DFT results

With PBEsol+D3(BJ), we obtain for Al₅In₃Se₈ in Cm (remark: doubtful: it includes the strain energy of another functional's geometry) an enthalpy of mixing ΔH_mix from the P63/mmc end members InSe and AlSe of -4.666 meV atom⁻¹.